DFT results

| Compound | Space group | System | Functional | Remark | Result |
|---|---|---|---|---|---|
| monoclinic In5P3AsSb | Cm | biaxially strained by +1.5% in the (001) plane | r²SCAN | - | cell length a 14.44 Å; b 4.360 Å; c lattice constant 10.51 Å; crystallographic density D_x 5.042 g/cm^3; avg. NN distance r_NN 2.608 Å; shortest In–neighbor distance in the first coordination shell 2.568 Å |
| rhombohedral Cd3MgGe2O8 | R-3m | - | GGA-PBEsol | - | calculated min. direct gap 0.985 eV |
| orthorhombic AuAg3La2Si4 | C222 | - | GGA-PBEsol | - | lowest optical phonon frequency at Γ (imaginary shown as negative) 74.78 cm⁻¹ |
| orthorhombic Ti4Si3Ge | Cmmm | - | vdW-DF3-opt1 | - | mean atomic volume 14.7 Å³ per atom |
| VCoGa2 | P4/mmm | - | HSE | - | mean atomic volume 12.6 Å³ per atom |
| monoclinic SrGeAs2O8 | C2/m | - | r²SCAN | - | lowest optical phonon frequency at Γ (imaginary shown as negative) 32.49 cm⁻¹; average high-frequency dielectric constant 3.116; static refractive index n(0) averaged over directions 1.765 |
| CdZn2S2Se | C222 | - | HSE | - | cell length a 3.814 Å; b 7.042 Å; c lattice constant 9.118 Å; crystallographic density D_x 5.238 g/cm^3; avg. NN distance r_NN 2.437 Å; shortest Cd–neighbor distance in the first coordination shell 2.572 Å |
| tetragonal Mg2CaBa3 | P4/mmm | - | PET-OMAD-S (machine-learned potential) | - | bulk elastic modulus 14 GPa |
| chalcopyrite AlCuSe2 | I-42d | - | DFT-LDA | without LO-TO splitting | top zone-centre optical mode 366 cm⁻¹ |
| orthorhombic AlGa4In2P7 | Imm2 | -2% [100] uniaxial strain | PET-MAD-S 1.6 (machine-learned potential) | - | mean atomic volume 21.5 Å³ per atom |
| tetragonal Ga3La2Sr | P4/mmm | - | MACE-MPA-0 (machine-learned potential) | - | bulk elastic modulus 41 GPa |
| monoclinic Al2Ga2PAs3 | Cm | - | PET-OMat-S+D3(BJ) (machine-learned potential) | - | mean atomic volume 22.2 Å³ per atom |
| trigonal Ga3In3Y2N8 | P3m1 | - | r²SCAN | - | cell length a 3.464 Å; c lattice constant 22.51 Å; crystallographic density D_x 5.986 g/cm^3; avg. NN distance r_NN 2.061 Å |
| tetragonal TiGe2 | I4/mmm | - | GGA-PBEsol | - | lowest optical phonon frequency at Γ (imaginary shown as negative) 137.9 cm⁻¹ |
| tetragonal NbAlCa2O6 | I4/m | - | optPBE-vdW | - | lowest optical phonon frequency at Γ (imaginary shown as negative) -102.1 cm⁻¹ |
| TiTaCuC | R3m | - | HSE | doubtful: it includes the strain energy of another functional's geometry | formation energy per atom -0.42 eV atom⁻¹ |